Simulation summary

At the AM05 level, orthorhombic Pt6CuAgZn (space group Fmm2) (remark: doubtful: it includes the strain energy of another functional's geometry) shows a formation energy per atom of -0.12 eV/atom. At the r2SCAN meta-GGA level, the (100) surface of BeCdSe2 (space group Pna21) (6.7 Å film) shows a calculated electronic band gap of 2.55 eV. At the r2SCAN meta-GGA level, the hexagonal HfOsAs (10-10) surface (space group P-62m) (5.6 Å thick layer) shows a density of states within about 0.2 eV of the Fermi energy of 0.568 states/eV per atom. According to TASK, the monoclinic MgAgInSe3 (010) surface (space group Cm) (8.5 Å thick layer) has a conduction band minimum below the vacuum level of 3.41 eV.